crystal; space group; case; method; result
rhodium nickel phosphide RhNiP; P4/nmm; -; r²SCAN; "electronic density of states near the Fermi level (within about 0.2 eV) 0.123 states/eV per atom; Voigt–Reuss–Hill shear modulus 89.15 GPa; polycrystalline Young's modulus (Hill) 237.8 GPa; C11 313.5 GPa; C12 177.2 GPa; C13 186.2 GPa"
Y-Ta-Co compound Y2TaCo2; Immm; biaxially strained by +3% in the (001) plane; optB86b-vdW; electronic density of states near the Fermi level (within about 0.2 eV) 0.955 states/eV per atom
Nb4Cu3Rh; Pmmm; on the lattice of Nb4Ir3Rh; r²SCAN; electronic density of states near the Fermi level (within about 0.2 eV) 0.851 states/eV per atom
MoWCo3; Cc; -; GAM; electronic density of states near the Fermi level (within about 0.2 eV) 1.012 states/eV per atom
Ti-W compound Ti3W2; R-3m; -; r2SCAN+rVV10; electronic density of states near the Fermi level (within about 0.2 eV) 1.047 states/eV per atom
Ir-Co-Ag-Cu compound IrCo3Ag3Cu; P-4m2; -; LDA; "electronic density of states near the Fermi level (within about 0.2 eV) 1.090 states/eV per atom; spin polarization P close to the Fermi level -63.95 %; maximum local spin moment 1.691 Bohr magnetons"
ordered Mg3Ga0.5Al0.5; P4/mmm; -; PBEsol+D3(BJ); electronic density of states near the Fermi level (within about 0.2 eV) 0.391 states/eV per atom
La-Zr-Pd compound LaZrPd6; P4/mmm; +1.5% uniaxial deformation along [100], cell otherwise fixed; rSCAN; electronic density of states near the Fermi level (within about 0.2 eV) 0.185 states/eV per atom
Sc2TiN3; P-3m1; -; LDA; electronic density of states near the Fermi level (within about 0.2 eV) 0.232 states/eV per atom
NbS2; R-3m; -1.2% biaxial strain in the (0001) plane; r2SCAN+D3(BJ); "electronic density of states near the Fermi level (within about 0.2 eV) 0.573 states/eV per atom; average Fermi velocity 4.551 10⁵ m/s; E_strained − E_unstrained 3.425 meV atom⁻¹; mean biaxial stress (tension positive) -2.370 GPa"
Mg-Pd-Hg compound Mg4PdHg2; R-3m; -; HISS; electronic density of states near the Fermi level (within about 0.2 eV) 0.268 states/eV per atom
TiGa2; Cmmm; on the lattice of TiAl2; r²SCAN; electronic density of states near the Fermi level (within about 0.2 eV) 0.379 states/eV per atom